amorphous SiO2 surface at a coverage of 4.1 F atoms per nm², Cl atom (bonded to Si of the surface) of reacted MoOCl4 (split into Cl3MoO (on O) and Cl (on Si)), at a coverage of 0.69/nm² by r²SCAN on r²SCAN+rVV10 geometries (remark: one small patch, and a learned potential made the glass; the surface is metastable, as it has a lower form; other products may be lower) -> net Bader charge of the chlorine atom in the ground state -0.75 e, Bader charge of Cl with the core hole (hole charge included) 0.02 e, increase in the adsorbate's Bader electron population with the core hole (an overestimate of the charge transfer) 0.18
an isolated pair of neutral Si and Zn atoms, lowest electronic state found, relative to the separate atoms by scalar-relativistic r²SCAN (remark: not checked against measurements) -> pair potential V(r) at r = 1.8 Å 0.856 eV, pair potential V(r) at r = 2 Å -0.557 eV, pair potential V(r) at r = 2.2 Å -1.032 eV
gaseous P(NMe2), name: (dimethylamido)phosphorus by ωB97M-V without VV10//ωB97X-D3(BJ) -> dipole moment μ 3.01 D
a free-standing (001) film of 6 cation layers cut from tetragonal (P42/nmc) ZrO2, indexed on a 3.6 × 3.6 × 5.2 Å cell, 1×2 cell, bare by one-shot HSE06 on r²SCAN+rVV10 orbitals and geometries (remark: not checked against measurements; the k-mesh can miss a band edge) -> E_vac − E_CBM(bulk) averaged over both faces 3.04 eV
Ga-Zn-O in the amorphous phase (Ga:Zn at. ratio 5:1), Ga atom (bonded to 4 O; 3.49 Å from the defect) at interstitial H (charge +1; as a hydroxyl; nearest metals Zn at 2.4 Å, Ga at 2.6 Å, Ga at 2.6 Å, Zn at 2.8 Å and Zn at 2.8 Å) by r2SCAN (remark: not checked against measurements; a learned potential made the glass; without the cell's charged background, about 0.2 eV higher per unit of positive charge; with the core hole its sign may differ) -> Ga 1s binding energy shift in the initial-state approximation, relative to the Ga mean in the pristine film -0.34 eV, change in the atom's initial-state Ga 1s binding energy on introducing the defect 0.04 eV
GaP (space group F-43m), interstitial H at the intrinsic stacking fault on (111), charge +1 by r²SCAN (VASP) -> hydrogen Bader net charge at the most energetically favourable site within the fault -0.5 e, distance from H to its nearest P neighbour at the most energetically favourable site in the fault 1.419 angstrom, QTAIM charge of H at a site remote from the fault -0.5 e, shortest nearest-neighbour distance d(H–P) at a site remote from the fault 1.419 angstrom
Si-rich a-SiN:H with 13 at.% H (Si52N56H16 model), reaction Si-H + HF → Si-F + H2 of one molecule with one Si-H bond, at one 1.49 Å bond picked for a low transition state, with the attacked Si bonded to 1 H, 2 N and 1 Si, and the leaving H to 1 Si, in the product by r²SCAN+rVV10 (remark: the glass is a bond-switching model) -> interatomic distance from the attacked Si center to the F of the reacting molecule 1.62 angstrom
near-interface oxygen vacancy in a-Al2O3/a-InGa3Zn2O8, d = 2.6 Å from interface 1 into a-InGa3Zn2O8, first shell 1 Ga / 2 Zn by HISS (remark: one site in one model; includes a wider rearrangement of the stack; not converged with the cell's size; a lower structure may be missing; the same calculation in HSE06 missed its lab check) -> effective electron correlation energy, U_eff, of the defect in charge state +1 -1.17 eV
the gas-phase reaction Ga(NEtMe)3 → Ga(NHMe)(NEtMe)2 + C2H4 by transition-state theory on r²SCAN-D4//PBE0-D3(BJ) (remark: not checked against measurements) -> log10[k∞(200 °C)/s⁻¹] -15.1, log10[k∞(300 °C)/s⁻¹] -10.1, log10[k∞(400 °C)/s⁻¹] -6.6
clean (110)-oriented RuAl surface, C atom (in C8H12Pt; bonded to H, 2 C and Pt) of reacted Pt(MeCp)Me3 (split into C8H12Pt (on Al and Ru), CH3 (on Al and Ru) and H (on Ru)), at a coverage of 1.00/nm² by RPBE ΔSCF on r²SCAN+rVV10 geometries (remark: not checked against measurements; other products may be lower) -> core-level C 1s binding-energy shift (relative to C bonded to H, 2 C and Pt in gaseous Pt(MeCp)Me3, 1.41, 1.43 and 2.33 Å from its heavy neighbours, after adding the adsorbate-free surface's work function) -1.55 eV
gas-phase DEA channel Ir(CO)(NO) + e⁻ → Ir(CO) + NO⁻ by r²SCAN-D4//ωB97X-D3(BJ) (remark: not checked against measurements) -> reaction threshold energy from thermochemistry at 0 K 2.73 eV
Ag atom dissolved interstitially in amorphous SiO2, charge state q = 0, arithmetic mean over cells by DD-PBE0 on r²SCAN geometries (remark: not checked against measurements; a learned potential made the glass) -> ΔE‡ for 10 Å migration from the lowest-energy site 0.96 eV